Simulation summary

amorphous In-Ga mixed oxide with a molar In-to-Ga ratio of 1:5, O atom (bonded to 1 In and 2 Ga at 1.83 to 2.14 Å) (the higher in coupling of 2 such), non-defective cell, melt-quench realization 5
functional: HSE06 on r2SCAN geometries
remark: such values missed their lab check; a learned potential made the glass
oxygen-17 quadrupolar coupling C_Q: 5.55 MHz